{"compound": "partially Cl-exchanged GaN(10-10) (2.0 NH2 per nm² replaced by Cl), originally with one NH2 on each top Ga and one H on each top N", "system": "reaction NH2(surface) + HCl(g) → Cl(surface) + NH3(g), surface area of 0.99 nm² per cell", "method": "RPBE//r2SCAN+rVV10", "remark": "not checked against measurements", "coverage-averaged reaction energy, 0 → this coverage [eV]": -1.08, "mean energy change of the reaction on going from 1.0 nm⁻² to this coverage [eV]": -1.09}